Calculated properties

When Tl2Ag2US4 (C2/m) (calculated at 300 K) is calculated with r2SCAN, the cubic-to-harmonic force ratio in percent at classical thermal displacements is 24, the percentage contribution of four-phonon processes to the scattering of heat-carrying phonons is 24 and the percentage contribution of tunneling to thermal conductivity is 30.